DFT results

Crystal	Symmetry	Method	Lattice parameter a [angstrom]	c lattice constant [angstrom]
hexagonal CsTi$_{3}$Bi$_{5}$	P6/mmm, No. 191	RPBE	5.879	10.500